HSE predicts that triclinic C4H14N2O10S2V (P-1) has a largest magnitude of the magnetisation integrated over one V-centred atomic sphere of 0.71 μ_B and a largest magnitude of the magnetisation integrated over one O-centred atomic sphere of 0.12 μ_B.